Calculated properties

Q: What does N12 give for rhombohedral ordered Mg0.5Zn0.5S [R3m, #160]?
A: The calculated minimum direct energy gap is 2.884 eV.